{"formula": "a-InGaZnO4 at a low density of 5.53 g/cm³", "case": "O atom (bonded to 2 In, 1 Ga and 1 Zn; 3.04 Å from the defect) at an O vacancy (charge +2; the missing O was bonded to 2 In, 1 Ga and 1 Zn; nearest metals Ga at 2.0 Å, Zn at 2.0 Å, In at 2.2 Å, In at 2.7 Å and In at 2.8 Å)", "xc": "r²SCAN", "remark": "such values missed their lab check; a learned potential made the glass", "quadrupole coupling C_Q of ¹⁷O [MHz]": -2.68, "field-gradient asymmetry η": 0.79}